First-principles data

At the r2SCAN+rVV10 level, the removal of one surface atom as InF3(g) on initially clean amorphous InGaZnO$_{4}$ with 7.7 O atoms per nm² each replaced by 2 F (1.16 nm² supercell) (remark: not checked against measurements; a rebuilt layer, which a real surface needn't reach; an upper bound; one patch of a glass that a learned potential made) shows a lowest removal energy found among the sites, with any ligands supplied by the surface of 5.56 eV.
According to r2SCAN on r2SCAN+rVV10 geometries, an O atom (in OH; bonded to H, and to Hf of the surface; accepting an H bond from O) of reacted H2O (split into OH (on Hf) and H (on O)) on bare monoclinic-phase HfO$_{2}$ (-111) substrate (adsorbate coverage of 0.76 per nm²) (remark: other products may be lower) has a ground-state QTAIM charge of O of -1.28 e, a q$_{Bader}$(O) with the core hole (hole charge included) of -0.76 e and an extra electrons in the adsorbate's Bader volumes with the core hole relative to the ground state (overestimate of charge transfer) of 0.28.
According to RPBE//r2SCAN+rVV10, the reaction AsH3(g) → AsH2* + H* (dissociative adsorption) at the two atoms of the upper terrace's last dimer (bare Si and bare Si) on clean Si(001)-2×1 with rebonded SB steps (4.73 nm² cell) (remark: not checked against measurements; the steps were kept buckled, though a level form with spins is lower in some methods) has an adsorption energy before reaction, E(adsorbed) − E(separated) of -0.36 eV and a reaction energy relative to the separated reactants of -1.83 eV.
At the r2SCAN+rVV10 with HSE06 band edges level, C on Ge's site in cristobalite-like GeSe2 [I-42d] (remark: the carriers may be the host's own; such peaks were too low in GaN) shows a free-to-bound emission peak (radiative hole capture, initial q = -2) of 1.28 eV.
At the HSE06 (relaxed in HSE06) level, the F dopant at the O site of amorphous In-Zn-O with cation ratio In:Zn = 1:1 (on a threefold O site with In neighbors at 2.08, 2.12 and 2.15 Å in the pristine host, Fermi energy at the conduction band edge, with respect to ½F$_{2}$ and ½O$_{2}$) (remark: a learned potential made the glass; not checked against measurements; one site in one model; may include the glass's own relaxation) shows an E$_{f}$ (q = +1) of -1.29 eV and an E$_{f}$ (q = -1) of -0.31 eV.
According to r2SCAN-D4//ωB97X-D3(BJ), the gas-phase dissociative electron attachment e⁻ + GeCl3(StBu) → GeCl3⁻ + StBu (remark: not checked against measurements) has a 0 K thermochemical limit for the reaction of -0.79 eV.
At the B3LYP-D4/C-PCM level, the transition state in the aqueous oxidation of the Si-H bond of Si(SiH3)3-H (a cluster model of silicon) by H2O2 with H3O⁺ (3 further explicit waters, etchant at 1 mol/L, its parts already together, one-step oxidation; at this point: Si-O forms, H-O forms, Si-H breaks, O-O breaks and 2 H transfers) shows a Si–H(leaving group) distance of 1.578 Å, an absolute value of the imaginary frequency of 792 cm-1, a forming Si–O bond distance of 2.905 Å and an angle between the forming bond and the leaving-group bond of 14 °.
According to r2SCAN+rVV10, the reaction O-H* + AlCl3 → O-AlCl2* + HCl on SiOCH, modeled as methylated amorphous SiO$_{2}$ with 2.8 Si-CH$_{3}$ and 1.4 OH per nm² (surface cell area 1.45 nm²) (remark: one patch of a glass that a learned potential made; the slab may have a lower form) has a d$_{TS}$(H–Cl) of the bond formed in the reaction of 1.36 Å, a d$_{TS}$(Al–O) of the bond formed in the reaction of 1.73 Å, a d$_{TS}$(O–H) of the bond cleaved in the reaction of 1.62 Å, a d$_{TS}$(Al–Cl) of the bond cleaved in the reaction of 2.43 Å, a minimum possible magnitude of the transition state's imaginary frequency of 209 cm-1 and a ZPE correction to the transition-state energy, relative to the separated reactants of -0.08 eV.